First-principles data

Task: estimate the rev-vdW-DF2 result for single Ti atom on freestanding monolayer 1H-TaS2 with an O_S substitutional defect in the upper face (at the site where it settles coming from above, 48 atoms per repeat unit of the sheet).
Answer: vacuum level on the atom's side minus Fermi level 5.38 eV

Task: estimate the HISS result for near-interfacial V_O defect with one H atom added, a-HfO2 on a-In3GaZn2O8 (at a depth of 0.8 Å in amorphous HfO2 from interface 1) (remark: one site in one model; shallow levels aren't counted; the passivant doesn't stay bonded at the defect; the defect moves or rebonds away from this site).
Answer: lowest-formation-energy charge state across the whole amorphous In3GaZn2O8 band gap 3 e

Task: estimate the RPBE ΔSCF on r2SCAN+rVV10 geometries result for a C atom (in C5H7CuO2; bonded to H and 2 C, and to Ru of the surface) of the adsorbed product of the step Cu(acac)2 → Cu(acac)* + acac* on bare Ru(0001) surface (surface concentration Γ = 0.99 nm⁻²) (remark: its lab check passed, but had no case like this; the product may have lower forms).
Answer: EB(C 1s) (EF = 0, calibrated to one experimental line) 284.06 eV

Q: What does r2SCAN+rVV10 give for CF3I adsorbed on silanol-terminated α-cristobalite SiO2(101), 4.9 single (non-geminal) silanols per nm² (0.61 intact molecules per nm²)?
A: The adsorption-induced deformation energy of the surface is 0.03 eV, the deformation energy of the adsorbate is 0.00 eV, the interaction energy between the distorted adsorbate and distorted surface is -0.43 eV, the nonlocal dispersion component of E_ads is -0.24 eV, the ZPE change on adsorption is 0.01 eV and the highest-frequency harmonic mode of the adsorbate is 1165 cm⁻¹.